| crystal | symmetry | functional | result |
|---|---|---|---|
| monoclinic Cu$_{16}$PtSi$_7$O$_{24}$ | Pm, monoclinic | B3LYP | volume 14.2 Å^3/atom |
| tetragonal Ni$_{30}$OsSi$_9$ | I4/m, tetragonal | r2SCAN meta-GGA | incompressibility 243 GPa |
| orthorhombic ScHf$_3$N$_4$ | Cmmm, orthorhombic | r2SCAN meta-GGA | modulus of elasticity in shear 181 GPa; elastic modulus (E) 442 GPa |
| orthorhombic FrSiON | Cmce, orthorhombic | r²SCAN+D4 | density ρ 5.61 g cm⁻³; E$_{hull}$ (compound itself excluded from the hull) 125 meV/atom |